Hg3SeTe2 (#156) by B3PW91 -> computed electronic band gap 0.0 eV
Ga8Te3Se3S2 (Pm), +6.75% shear strain between [100] and [010] by PBE+D3 -> computed electronic band gap 0.6 eV
BiTaS2Se2 (Cm) by GGA-PBE -> computed electronic band gap 0.0 eV
purple plague (AuAl2) (#225), -1.6% axial strain in the [001] direction by GGA-PBE -> computed electronic band gap 0.0 eV [experiment: unstrained AuAl2 (Fm-3m): band gap = 0 eV (a metal, no gap)]
double perovskite Cs2NaYCl6 by PBE0@PBE -> computed electronic band gap 7.4 eV
WMoS2Te2 (#8), biaxial ε∥ = +0.75%, (100) plane by HSE06@PBE -> computed electronic band gap 1.2 eV
Ni2ZnPb (#225) by revPBE -> computed electronic band gap 0.0 eV
InGa3Se3S (#156), +2% equibiaxial strain in (0001), other strain components zero by DFT-LDA -> computed electronic band gap 0.3 eV